formula & space group & functional & result \\
\hline
Na2Sb4O11 & No. 167 & DFT-HSE06 & electronic contribution to the dielectric constant 3.69; frequency of the softest optical mode at the Brillouin-zone center 80 1/cm; max. Gamma-point phonon frequency (incl. LO/TO splitting) 864 1/cm \\
SrAl2O4 (strontium monoaluminate) & No. 5 & DFT-r2SCAN & electronic contribution to the dielectric constant 2.76 \\
Zn3TeS2 & Cc & r2SCANh & electronic contribution to the dielectric constant 6.01; frequency of the softest optical mode at the Brillouin-zone center 59 1/cm; max. Gamma-point phonon frequency (incl. LO/TO splitting) 335 1/cm \\
α-manganese(II) molybdate & - & HSE06, on the structure from r2SCAN+U+rVV10 & electronic contribution to the dielectric constant 3.72 \\
Cu2ZnSiSe4 (copper zinc silicon selenide) & No. 31 & r2SCANh & electronic contribution to the dielectric constant 7.17; frequency of the softest optical mode at the Brillouin-zone center 49 1/cm; max. Gamma-point phonon frequency (incl. LO/TO splitting) 439 1/cm \\
SmTmO3 & No. 62 & PBE0 & electronic contribution to the dielectric constant 3.93; frequency of the softest optical mode at the Brillouin-zone center 50 1/cm; max. Gamma-point phonon frequency (incl. LO/TO splitting) 652 1/cm \\
Mg2InPN4 & No. 31 & DFT-r2SCAN & electronic contribution to the dielectric constant 4.69; frequency of the softest optical mode at the Brillouin-zone center 111 1/cm; max. Gamma-point phonon frequency (incl. LO/TO splitting) 984 1/cm; mean infrared-active phonon frequency 389 1/cm \\
pyrochlore-type lanthanum zirconium oxide & - & DFT-HSE06 & electronic contribution to the dielectric constant 4.18; frequency of the softest optical mode at the Brillouin-zone center 47 1/cm; max. Gamma-point phonon frequency (incl. LO/TO splitting) 747 1/cm \\
pseudocubic Si3P4 & P-43m & r2SCANh & electronic contribution to the dielectric constant 10.56; frequency of the softest optical mode at the Brillouin-zone center 165 1/cm; max. Gamma-point phonon frequency (incl. LO/TO splitting) 542 1/cm \\
Sr2Zr7O16 & No. 148 & DFT-HSE06 & electronic contribution to the dielectric constant 4.19; frequency of the softest optical mode at the Brillouin-zone center 107 1/cm; max. Gamma-point phonon frequency (incl. LO/TO splitting) 786 1/cm \\
Gd2ZnTiO6 & P21/c & HSE06, on the structure from r2SCAN & electronic contribution to the dielectric constant 4.63 \\
La3InTe6 & No. 11 & DFT-r2SCAN & electronic contribution to the dielectric constant 11.15 \\
NbCoSn & F-43m & DFT-r2SCAN & electronic contribution to the dielectric constant 21.96; frequency of the softest optical mode at the Brillouin-zone center 210 1/cm; max. Gamma-point phonon frequency (incl. LO/TO splitting) 316 1/cm; mean infrared-active phonon frequency 251 1/cm \\
K2Cd2Si2O7 & No. 20 & PBE0 & electronic contribution to the dielectric constant 2.68; frequency of the softest optical mode at the Brillouin-zone center 43 1/cm; max. Gamma-point phonon frequency (incl. LO/TO splitting) 1036 1/cm \\
KC2O2N5 & No. 14 & DFT-r2SCAN & electronic contribution to the dielectric constant 2.67; frequency of the softest optical mode at the Brillouin-zone center 32 1/cm; max. Gamma-point phonon frequency (incl. LO/TO splitting) 1642 1/cm; mean infrared-active phonon frequency 98 1/cm \\
ZrSnO4 & No. 65 & DFT-r2SCAN & electronic contribution to the dielectric constant 4.32; frequency of the softest optical mode at the Brillouin-zone center 124 1/cm; max. Gamma-point phonon frequency (incl. LO/TO splitting) 765 1/cm \\
SrLaMgRuO6 & No. 7 & HSE06, on the structure from r2SCAN & electronic contribution to the dielectric constant 4.87 \\
marcasite lithium superoxide & No. 58 & HSE06, on the structure from r2SCAN & electronic contribution to the dielectric constant 2.74 \\
La2ZrO5 & No. 62 & DFT-HSE06 & electronic contribution to the dielectric constant 3.98; frequency of the softest optical mode at the Brillouin-zone center 51 1/cm; max. Gamma-point phonon frequency (incl. LO/TO splitting) 678 1/cm \\
CuGaTeS & No. 9 & r2SCANh & electronic contribution to the dielectric constant 8.43; frequency of the softest optical mode at the Brillouin-zone center 70 1/cm; max. Gamma-point phonon frequency (incl. LO/TO splitting) 358 1/cm \\
GaAlSb2 & No. 115 & DFT-r2SCAN & electronic contribution to the dielectric constant 12.54; frequency of the softest optical mode at the Brillouin-zone center 65 1/cm; max. Gamma-point phonon frequency (incl. LO/TO splitting) 337 1/cm; largest principal static dielectric constant 13.8 \\
Y2Ge2O7 (yttrium digermanate) & No. 14 & DFT-r2SCAN & electronic contribution to the dielectric constant 3.31; frequency of the softest optical mode at the Brillouin-zone center -44 1/cm; max. Gamma-point phonon frequency (incl. LO/TO splitting) 1009 1/cm \\
orthorhombic calcium metastannate & - & DFT-r2SCAN & electronic contribution to the dielectric constant 3.94; minimum optical vibrational frequency 103 1/cm; max. Gamma-point phonon frequency (incl. LO/TO splitting) 726 1/cm \\
ZrWO4 & P2/c & HSE06, on the structure from r2SCAN+U & electronic contribution to the dielectric constant 5.50 \\
NaO3 (sodium ozonide) & No. 44 & HSE06, on the structure from r2SCAN & electronic contribution to the dielectric constant 2.32 \\
YCuW2O8 & No. 13 & DFT-HSE06 & electronic contribution to the dielectric constant 4.57; frequency of the softest optical mode at the Brillouin-zone center 43 1/cm; max. Gamma-point phonon frequency (incl. LO/TO splitting) 934 1/cm \\
NbVO4 & C2/m & HSE06, on the structure from r2SCAN+U & electronic contribution to the dielectric constant 4.60 \\
TaNbO4 & No. 88 & DFT-HSE06 & electronic contribution to the dielectric constant 7.05; frequency of the softest optical mode at the Brillouin-zone center 65 1/cm; max. Gamma-point phonon frequency (incl. LO/TO splitting) 827 1/cm \\
BiTiNbO6 & No. 1 & DFT-HSE06 & electronic contribution to the dielectric constant 5.01; frequency of the softest optical mode at the Brillouin-zone center 64 1/cm; max. Gamma-point phonon frequency (incl. LO/TO splitting) 874 1/cm \\
Na2CuP & No. 63 & DFT-r2SCAN & electronic contribution to the dielectric constant 8.89 \\
Cu4Mg2V6O21 & No. 1 & HSE06, on the structure from r2SCAN+U & electronic contribution to the dielectric constant 3.79 \\
Sr2Hf7O16 & R-3 & DFT-HSE06 & electronic contribution to the dielectric constant 4.00; frequency of the softest optical mode at the Brillouin-zone center 97 1/cm; max. Gamma-point phonon frequency (incl. LO/TO splitting) 794 1/cm \\